Simulation summary

With r2SCAN+rVV10, we obtain for Ga2PbS4 in I4, no. 79 a density of 4.88 g/cm³, an energy above competing phases of 36 meV/atom and a cohesive energy of 3.85 eV/atom. Experimentally, Ga2PbS4 (orthorhombic, Fddd) has a density of 4.92 g/cm³ (X-ray density, X-ray diffraction).
Calculations on CdGeO3 ilmenite in R-3, no. 148 with DFT-r2SCAN yield a density of 6.83 g/cm³, an energy above competing phases of 10 meV/atom and a cohesive energy of 4.33 eV/atom. In experiments on CdGeO3 (diopside type, C2/c), the density is 5.7 g/cm³ (direct density measurement).
With DFT-r2SCAN, we obtain for Nb2O3BrCl3 in Pna21 a density of 3.13 g/cm³, an energy above competing phases of 7 meV/atom and a cohesive energy of 5.07 eV/atom.
With DFT-r2SCAN, we obtain for Ba2B6O13H4 in P2_1, no. 4 a density of 3.69 g/cm³, an energy above competing phases of -9 meV/atom and a cohesive energy of 5.94 eV/atom.
Calculations on MgRb2GeCl6 in R-3, no. 148 with r2SCAN+rVV10 yield a density of 3.02 g/cm³, an energy above competing phases of 39 meV/atom and a cohesive energy of 3.44 eV/atom.
Calculations on AlI3 in P2_1/c, no. 14 with r2SCAN+rVV10 yield a density of 4.10 g/cm³, an energy above competing phases of -202 meV/atom and a cohesive energy of 2.74 eV/atom. In experiments on it, the density is 3.98 g/cm³ (288 to 298 K) and the cohesive energy is 2.46 eV per atom (heats of formation).
With rev-vdW-DF2, we obtain for Zn2OF2 in C2/c, no. 15 a density of 5.15 g/cm³ and an energy above competing phases of 72 meV/atom.
Calculations on PdPtBe in P4/mmm with DFT-r2SCAN yield a density of 13.69 g/cm³, an energy above competing phases of 8 meV/atom, a cohesive energy of 5.07 eV/atom and a states at Fermi level of 0.36 per eV per atom.
With r2SCAN+rVV10, we obtain for PbCsF3 in R3m, no. 160 a density of 6.04 g/cm³, an energy above competing phases of 17 meV/atom and a cohesive energy of 4.04 eV/atom. Experiment gives PbCsF3 (Pm-3m) a density of 6 g/cm³.
With r2SCAN+rVV10, we obtain for Tl5K6Rb4Cl15 in P4/mmm, no. 123 a density of 4.31 g/cm³, an energy above competing phases of 16 meV/atom and a cohesive energy of 3.26 eV/atom.
With DFT-r2SCAN, we obtain for AgGe2SbTe4 in R3m a density of 6.58 g/cm³ and a cohesive energy of 2.83 eV/atom.
With r2SCAN+rVV10, we obtain for Sn4AuK3 in Pmmn, no. 59 a density of 4.66 g/cm³ and a cohesive energy of 2.93 eV/atom.
With DFT-r2SCAN, we obtain for Li2BeH4 in Pmn21 a density of 0.68 g/cm³, an energy above competing phases of 12 meV/atom and a cohesive energy of 2.67 eV/atom.
Calculations on MgP4 in P2_1/c, no. 14 with r2SCAN+rVV10 yield a density of 2.52 g/cm³, an energy above competing phases of -111 meV/atom and a cohesive energy of 3.60 eV/atom. Experiment gives it a density of 2.56 g/cm³ (CdP4 type, powder, directly measured density).
Calculations on PdSi5P4 in I-4, no. 82 with r2SCAN+rVV10 yield a density of 3.33 g/cm³, an energy above competing phases of 26 meV/atom and a cohesive energy of 4.49 eV/atom.
With DFT-r2SCAN, we obtain for Na3PO4 in Pnma, no. 62 a density of 2.80 g/cm³ and a cohesive energy of 4.59 eV/atom. In experiments on Na3PO4 (P-421c), the cohesive energy is 3550.7 kJ/mol (enthalpy of atomisation at 298.15 K).